Calculations on Zr diffusion by exchange with a vacancy in cubic Mo3Si in Pm-3n (substitutional on the Mo site, paired with V_Mo) with r²SCAN (remark: not checked against measurements) yield a vacancy–solute binding energy, positive for attraction of 0.64 eV.

With PBEsol on r2SCAN geometries, we obtain for Hf diffusion by exchange with a vacancy in trigonal W2C in P-31m (substitutional on the W site, paired with V_W) (remark: not checked against measurements) a vacancy–solute binding energy, positive for attraction of 0.08 eV.

With PBEsol on r2SCAN geometries, we obtain for Nb diffusion by exchange with a vacancy in cubic RuSi in Pm-3m (substitutional on the Si site, paired with V_Si) (remark: not checked against measurements; may not be converged with the cell's size) a vacancy–solute binding energy, positive for attraction of 0.32 eV.

Calculations on Ti migration by the vacancy mechanism in Nb2N in P-31m (on Nb's site, paired with a vacancy of Nb) with RPBE on r2SCAN geometries (remark: not checked against measurements) yield a vacancy–solute binding energy, positive for attraction of -0.02 eV.

With optB86b-vdW on r2SCAN geometries, we obtain for Re diffusion by exchange with a vacancy in cubic RuTi in Pm-3m (substitutional on the Ru site, paired with V_Ru) (remark: not checked against measurements) a vacancy–solute binding energy, positive for attraction of 0.00 eV.

Calculations on Au diffusion by exchange with a vacancy in cubic ZrC in Fm-3m (substitutional on the Zr site, paired with V_Zr) with RPBE on r2SCAN geometries (remark: not checked against measurements) yield a vacancy–solute binding energy, positive for attraction of 3.47 eV.

With optB86b-vdW on r2SCAN geometries, we obtain for Zn migration by the vacancy mechanism in V2AlC in P63/mmc (on Al's site, paired with a vacancy of Al) (remark: not checked against measurements) a vacancy–solute binding energy, positive for attraction of -0.05 eV.

Calculations on Au diffusion by exchange with a vacancy in hexagonal WC in P-6m2 (substitutional on the C site, paired with V_C) with r²SCAN (remark: not checked against measurements; the host rearranges differently round the pair and the lone vacancy) yield a vacancy–solute binding energy, positive for attraction of 0.85 eV.

Calculations on Bi diffusion by exchange with a vacancy in tetragonal Ru2Al3 in I4/mmm (substitutional on the Al site, paired with V_Al) with optB86b-vdW on r2SCAN geometries (remark: not checked against measurements) yield a vacancy–solute binding energy, positive for attraction of 0.85 eV.

With r²SCAN, we obtain for Si diffusion by exchange with a vacancy in cubic HfC in Fm-3m (substitutional on the Hf site, paired with V_Hf) (remark: not checked against measurements) a vacancy–solute binding energy, positive for attraction of 1.90 eV.

With PBEsol on r2SCAN geometries, we obtain for Ge diffusion by exchange with a vacancy in cubic PtAl2 in Fm-3m (substitutional on the Al site, paired with V_Al) (remark: not checked against measurements) a vacancy–solute binding energy, positive for attraction of 0.17 eV.

Calculations on Co diffusion by exchange with a vacancy in orthorhombic IrSi in Pnma (substitutional on the Ir site, paired with an Ir vacancy, b < a < c setting) with RPBE on r2SCAN geometries (remark: not checked against measurements) yield a vacancy–solute binding energy, positive for attraction of 0.02 eV.

With RPBE on r2SCAN geometries, we obtain for Li diffusion by exchange with a vacancy in hexagonal NbSi2 in P6222 (substitutional on the Si site, paired with V_Si) (remark: not checked against measurements) a vacancy–solute binding energy, positive for attraction of 0.05 eV.

With RPBE on r2SCAN geometries, we obtain for Os diffusion by exchange with a vacancy in hexagonal TaN in P-6m2 (substitutional on the N site, paired with V_N) (remark: not checked against measurements; may not be converged with the cell's size) a vacancy–solute binding energy, positive for attraction of 2.34 eV.

Calculations on Pd diffusion by exchange with a vacancy in tetragonal Ti2N in P42/mnm (substitutional on the Ti site, paired with V_Ti) with r²SCAN (remark: not checked against measurements) yield a vacancy–solute binding energy, positive for attraction of 0.58 eV.

Calculations on Ca migration by the vacancy mechanism in Al3Sc in Pm-3m (on Al's site, paired with a vacancy of Al) with r²SCAN (remark: not checked against measurements) yield a vacancy–solute binding energy, positive for attraction of 0.53 eV.

Calculations on K diffusion by exchange with a vacancy in cubic NiAl in Pm-3m (substitutional on the Ni site, paired with V_Ni) with optB86b-vdW on r2SCAN geometries (remark: not checked against measurements; may not be converged with the cell's size) yield a vacancy–solute binding energy, positive for attraction of 0.25 eV.

Calculations on Ga migration by the vacancy mechanism in ZrB2 in P6/mmm (on Zr's site, paired with a vacancy of Zr) with RPBE on r2SCAN geometries (remark: not checked against measurements; may not be converged with the cell's size) yield a vacancy–solute binding energy, positive for attraction of 0.33 eV.

Calculations on Au diffusion by exchange with a vacancy in cubic RuAl in Pm-3m (Au substituting for Al together with an Al vacancy as the initial state, whose lowest-energy solute-vacancy complex places Au on an Ru site) with PBEsol on r2SCAN geometries (remark: not checked against measurements; a structure wasn't relaxed in its final electronic state; the lowest pair isn't fully relaxed; a lower, disordered structure isn't counted; the vacancy wasn't relaxed in its final electronic state) yield a vacancy–solute binding energy, positive for attraction of 0.44 eV.

Calculations on Be diffusion by exchange with a vacancy in orthorhombic Mo2C in Pbcn (on the Mo site, paired with a V_Mo, axes a < c < b) with optB86b-vdW on r2SCAN geometries (remark: not checked against measurements) yield a vacancy–solute binding energy, positive for attraction of 0.28 eV.

With r²SCAN, we obtain for Ir diffusion by exchange with a vacancy in orthorhombic TiSi2 in Fddd (occupying the Ti lattice site, associated with a missing Ti atom, lattice constants in the order c > b > a) (remark: not checked against measurements) a vacancy–solute binding energy, positive for attraction of 0.49 eV.

Calculations on Pd diffusion by exchange with a vacancy in hexagonal Ta2AlC in P63/mmc (substitutional on the Al site, paired with V_Al) with RPBE on r2SCAN geometries (remark: not checked against measurements) yield a vacancy–solute binding energy, positive for attraction of -0.15 eV.

Calculations on Ru diffusion by exchange with a vacancy in trigonal Ni2Al3 in P-3m1 (substitutional on the Al site, paired with V_Al) with PBEsol on r2SCAN geometries (remark: not checked against measurements; the host rearranges differently round the pair and the lone vacancy; in the lowest pair an atom of Ni has filled the Al vacancy and left its own site empty) yield a vacancy–solute binding energy, positive for attraction of 0.45 eV.

With RPBE on r2SCAN geometries, we obtain for Ge diffusion by exchange with a vacancy in cubic HfN in Fm-3m (substitutional on the N site, paired with V_N) (remark: not checked against measurements) a vacancy–solute binding energy, positive for attraction of 0.19 eV.